First-principles data

When RbAgI2 (P-3m1) (at 1 GPa) is calculated with GGA-PBEsol, the lowest optical phonon at the zone centre (negative if imaginary) is 56.05 cm⁻¹.
We ran GGA-PBE on ScAlN2 (P3m1) (at 3 GPa) and found that its lowest optical phonon at the zone centre (negative if imaginary) is 203.0 cm⁻¹ and its mean electronic relative permittivity is 5.865.
When Zn7S4Se3 (R3m, rhombohedral) is calculated with MACE-MPA-0 (machine-learned potential), the lowest optical phonon at the zone centre (negative if imaginary) is 32.04 cm⁻¹.
We ran PET-MAD-S 1.6 (machine-learned potential) on cuprite red copper oxide (+1.5% uniaxial strain along [111]) and found that its lowest optical phonon at the zone centre (negative if imaginary) is 62.23 cm⁻¹.
We ran GGA-PBEsol on Cu2NiAl (Fm-3m) (at 6 GPa) and found that its lowest optical phonon at the zone centre (negative if imaginary) is 188.4 cm⁻¹.
When a two-dimensional (2D) nanosheet of tungsten(IV) sulfide (WS2) is calculated with GGA-PBE, the lowest optical phonon at the zone centre (negative if imaginary) is 287.1 cm⁻¹.
When InGaAlP3 (Cm) is calculated with GFN1-xTB (tight binding), the lowest optical phonon at the zone centre (negative if imaginary) is 68.41 cm⁻¹.
We ran GGA-PBE on a two-dimensional (2D) nanosheet of niobium(IV) sulfide (NbS2) (+3% biaxial strain in its plane) and found that its lowest optical phonon at the zone centre (negative if imaginary) is 184.2 cm⁻¹.
When InAlAsN (Pmm2, orthorhombic) is calculated with GGA-PBE, the lowest optical phonon at the zone centre (negative if imaginary) is 108.9 cm⁻¹.
We ran PW91 on Ga3PAs2 (Imm2, orthorhombic) and found that its lowest optical phonon at the zone centre (negative if imaginary) is 75.72 cm⁻¹.
When MgZn5O6 (R3, rhombohedral) is calculated with rigid-ion Morse (force field), the lowest optical phonon at the zone centre (negative if imaginary) is 115.1 cm⁻¹.
When CoAg3Cu2Sn6 (P-3m1, trigonal) is calculated with MACE-MPA-0 (machine-learned potential), the lowest optical phonon at the zone centre (negative if imaginary) is 35.07 cm⁻¹.
We ran BLYP on Cu2ScN2I (I-4m2, tetragonal) and found that its lowest optical phonon at the zone centre (negative if imaginary) is 93.90 cm⁻¹.
When lead metastannate (PbSnO3) (Amm2, orthorhombic) (+0.75% biaxial strain in the (010) plane) is calculated with PET-MAD-S 1.6 (machine-learned potential), the lowest optical phonon at the zone centre (negative if imaginary) is -63.14 cm⁻¹.
We ran GGA-PBE on ordered Sn0.1Si0.4Ge0.5 (I-4m2, tetragonal) and found that its lowest optical phonon at the zone centre (negative if imaginary) is 52.12 cm⁻¹.
When 4H-elemental silicon is calculated with GGA-PBE, the lowest optical phonon at the zone centre (negative if imaginary) is 88.06 cm⁻¹.
We ran GGA-PBE on Sn3SeTe2 (P-3m1) (-1.2% biaxial strain in the (0001) plane) and found that its lowest optical phonon at the zone centre (negative if imaginary) is -27.73 cm⁻¹.
We ran r2SCAN+D3(BJ)-ATM on rock-salt TiN (Fm-3m) (-1% uniaxial strain along [001]) and found that its lowest optical phonon at the zone centre (negative if imaginary) is 526.2 cm⁻¹.
When SrPtSb (P-6m2) (+1.5% biaxial strain in the (0001) plane) is calculated with GGA-PBEsol, the lowest optical phonon at the zone centre (negative if imaginary) is 79.01 cm⁻¹.
We ran GGA-PBE on tetragonal lead(II) titanate (P4mm, tetragonal) (+0.75% uniaxial strain along [110]) and found that its lowest optical phonon at the zone centre (negative if imaginary) is 93.56 cm⁻¹, its mean electronic relative permittivity is 6.169 and its long-wavelength refractive index (mean over directions) is 2.484. Experimentally, unstrained PbTiO3 (P4mm) has an electronic permittivity of 7 (300 K). Experimentally, unstrained PbTiO3 (tetragonal, P4mm) has a refractive index of 2.75 (at 589 nm).
We ran PET-OMAD-S+D3(BJ) (machine-learned potential) on 6H-CdI2 (P-3m1) (-1.5% biaxial strain in the (0001) plane) and found that its lowest optical phonon at the zone centre (negative if imaginary) is 17.88 cm⁻¹.
We ran GFN1-xTB (tight binding) on rock-salt carborundum (+3% biaxial strain in the (001) plane, other dimensions held) and found that its lowest optical phonon at the zone centre (negative if imaginary) is -79.60 cm⁻¹.
When CuAlOSe (R3m, rhombohedral) is calculated with SevenNet-0 (machine-learned potential) (remark: doubtful: it relaxed to a cell whose proportions differ from the given one's by over 8%), the lowest optical phonon at the zone centre (negative if imaginary) is 53.67 cm⁻¹.
We ran LDA on TiO2 (Fd-3m) (+1.5% biaxial strain in the (001) plane) and found that its lowest optical phonon at the zone centre (negative if imaginary) is 44.61 cm⁻¹, its mean electronic relative permittivity is 3.255, its long-wavelength refractive index (mean over directions) is 1.804 and its birefringence (extraordinary less ordinary index) is -0.036. Experimentally, unstrained TiO2 (phase not stated) has a refractive index of 2.71 (polymorph). Experimentally, unstrained TiO2 (rutile, P42/mnm) has an electronic permittivity of 7.33 (low temperature) and a size of the birefringence of 0.287 (visible).